Computed values

According to AM05, RbNa₂AsCl₆ [R-3] (remark: doubtful: it includes the strain energy of another functional's geometry) has a formation energy of -1.36 eV/atom.

At the DFT (PBEsol) level, MgZn₂Te₃ [Cmc2₁] shows a formation energy of -0.53 eV/atom.

At the rev-vdW-DF2 level, CuNiAl3 [Cmcm] (remark: doubtful: it includes the strain energy of another functional's geometry) shows a formation energy of -0.29 eV/atom.

According to TM, Zr₂NiS₄ [Cm] (remark: doubtful: it includes the strain energy of another functional's geometry) has a formation energy of -1.46 eV/atom.

According to r²SCAN+rVV10, RhNi4Cu4 [I4/mmm] has a formation energy of 0.07 eV/atom.

At the WC level, ScAl₂In₃N₆ [P31m] (remark: doubtful: it includes the strain energy of another functional's geometry) shows a formation energy of -0.74 eV/atom.

At the DFT (r2SCAN) level, Al3In2As2Sb3 [Cm] shows a formation energy of -0.34 eV/atom.

At the DFT (r2SCAN) level, La₄YCu₅ [P4/mmm] shows a formation energy of -0.14 eV/atom.